DFT results

According to r²SCAN, Cu2 Ge1 Mn1 S4 in I-4, tetragonal (remark: doubtful: two programs disagree under PBEsol) has an average electron effective mass of 0.33 m₀.

At the AM05 level, Ge1 Pt1 Zr1 in F-43m, cubic (-4.5% biaxial strain in the (001) plane) shows a computed bandgap energy of 1.05 eV.

According to r²SCAN, ordered Mg0.5Zn0.5Te in Pmc2_1, orthorhombic (+2.4% biaxial strain in the (100) plane) has an ε(0) of 9.1.

According to rVV10, CaAsS3 in R-3 has an average electron effective mass of 0.88 m₀.